First-principles data

Crystal, Symmetry, System, Theory, Remark, Result, measured
stannite-type CZGeS, -, using the Cu2ZnSnS4 cell parameters, DFT (PBEsol), -, computed band gap Eg 0.15 eV, "unstrained Cu2ZnGeS4 (stannite, I-42m): band gap 2.25 eV (300 K, direct)"
Cd2MnI5Cl, "Cm, #8", +3% axial strain along [100] at fixed cross-section, hybrid DFT (HSE06), -, largest local magnetic moment (spin contribution) 4.599 μB, -
YAl2Ga2N5, "R3m, #160", -, SevenNet-l3i5 (machine-learned potential), -, min. optical phonon freq. at Γ (imag. as negative) 46.22 cm^-1, -
TlHSnF6, "P1, #1", -, DFT (PBEsol), -, θD from the mean sound velocity 118.6 K, -
HgMnSeTe, P3m1, -, DFT (PBEsol), not the ground state, average DOS within approximately ±0.4 eV of the Fermi level 0.274 states/eV per atom; spin polarisation near the Fermi level -69.06 %; largest local magnetic moment (spin contribution) 4.346 μB, -
In2GaAlO6, "P-6m2, #187", -, DFT (PBEsol), -, "min. optical phonon freq. at Γ (imag. as negative) 87.41 cm^-1; average electronic part of the relative permittivity 4.231; orientation-averaged phonon thermal conductivity at 300 K 21.80 W m-1 K-1; κph(300 K) perpendicular to the c axis 23.34 W m-1 K-1; c-axis component of the lattice thermal conductivity tensor at 300 K 18.71 W m-1 K-1; mean phonon thermal conductivity κph at 300 K, excluding phonon-isotope scattering 21.88 W m-1 K-1", -
TiAs, P-6m2, -, DFT (PBEsol), -, average volume per atom 17.0 Å^3/atom, -
NbRhCo4, "F-43m, #216", -, r²SCAN+rVV10, -, average DOS within approximately ±0.4 eV of the Fermi level 0.991 states/eV per atom; spin polarisation near the Fermi level -59.46 %; largest local magnetic moment (spin contribution) 1.895 μB, -
Ba10CaLa, "I4/mmm, #139", -, AM05, -, average DOS within approximately ±0.4 eV of the Fermi level 1.205 states/eV per atom, -
MoWGe2Si2, C2/m, -, hybrid DFT (HSE06), -, average DOS within approximately ±0.2 eV of the Fermi level 0.064 states/eV per atom, -
Ca4AsSbO, "I4mm, #107", "biaxially strained by +1.6% in the (100) plane, cell otherwise fixed", DFT (PBEsol), -, min. optical phonon freq. at Γ (imag. as negative) 84.39 cm^-1, -
Al4Pt2GaSi, "P-6m2, #187", -, DFT (PBEsol), -, computed band gap Eg 0.00 eV, -
Li3RhO4, Cmmm, -, revPBE0, -, net magnetic moment μ 0.00 μ_B/atom, -
ordered In0.25Ga0.5Al0.25, "P4/mmm, #123", -, WC, -, average volume per atom 19.5 Å^3/atom, -
Ge2NiF6, "P-3, #147", -, rVV10, doubtful: the cell may not be fully relaxed, min. optical phonon freq. at Γ (imag. as negative) -41.60 cm^-1, -
Heusler NbCo2Al, -, under +4.5% shear between [001] and [110], DFT (r2SCAN), -, mean nearest-neighbour distance 2.512 Å; shortest center-to-vertex distance in the Al coordination polyhedron 2.508 Å; first-shell Al bond distance (max.) 2.632 Å, -
RuPd5, "P-62m, #189", uniaxial [11-20] strain of -1.5%, DFT (PBEsol), -, min. optical phonon freq. at Γ (imag. as negative) 95.73 cm^-1, -
barium aluminum tantalate (Ba2AlTaO6), "Fm-3m, #225", P = 15 GPa, GW (G₀W₀@PBEsol), -, computed minimum direct band gap 5.415 eV, -
KCsAl2Si2, "P4mm, #99", -, AM05, -, average DOS within approximately ±0.2 eV of the Fermi level 0.121 states/eV per atom, -
YCu3Ga2, Cmmm, -, OFR2, -, formation energy -0.41 eV per atom, -
MgSn3Se4, "Cmmm, #65", -, DFT (PBEsol), -, computed band gap Eg 0.00 eV, -
SrMg2TeO6, "R-3, #148", -, DFT (r2SCAN), doubtful, hole eff. mass (directional harmonic avg.) 2.580 mₑ, -
ordered In0.2Ga0.8As, "I-4, #82", using the InGa4P5 cell parameters, hybrid DFT (HSE06), -, computed band gap Eg 1.89 eV, "In0.2Ga0.8As (alloy, F-43m): band gap 1.13 eV (film, 300 K, direct; epitaxial single crystal on (100) GaAs, n = 1e17-1e18 cm-3, electroreflectance)"
rubidium hydroselenide (RbHSe), "P21/m, #11", -, PET-OMAD-S (machine-learned potential), without LO-TO splitting, maximum zone-center phonon frequency (no LO-TO splitting) 2277 cm^-1, -